Simulation summary

Formula, Space group, Case, Functional, Remark, Isotropic ²⁹Si hyperfine coupling a [MHz], Axial ²⁹Si hyperfine coupling b (A∥ = a + 2b) [MHz]
4H-SiC, P63mc, "Ga on Si's site next to interstitial O, 4H polytype, charge 0, spin 1/2, on the quasi-cubic site of Si, about Cs symmetry, nucleus: Si with 4 C at 1.81 to 1.88 Å, 1.81 Å from the atom with the most spin, mean of 2 alike", PBEsol on HSE06 geometries, the isotropic part lacks core polarization, 23.8, 0.59